We ran GGA-PBEsol on cubic perovskite MgAgF3 and found that its average electron effective mass is 0.45 m_e.

We ran GGA-PBE on Fe2MnCoB4 in Pm (1 + 1 superlattice) and found that its near-Fermi-level density of states (DOS, window half-width ≈ 0.4 eV) is 0.688 states/eV per atom, its spin polarization P close to the Fermi level is -51.20 % and its largest on-site spin moment is 1.592 Bohr magnetons.